Computed values

We ran r²SCAN+rVV10 on pyridine adsorbed on dried amorphous SiO2, with strained, exposed Si and 1.4 free OH per nm² (coverage 0.69 per nm², intact) (remark: one small patch, and a learned potential made the glass; the surface is metastable, as it has a lower form) and found that its shortest N_ads–Si_surf bond distance is 1.89 Å and its largest Δr(C–N) upon adsorption is 0.010 Å.
We ran vdW-DF2 on HfCp(NMe2)3 adsorbed on bare NiSi(010), in the setting Pnma, whose b is the shortest axis (coverage 0.44 per nm², intact) (remark: the thin slab distorts; the surface is metastable, as it has a lower form) and found that its shortest N_ads–Si_surf bond distance is 2.05 Å.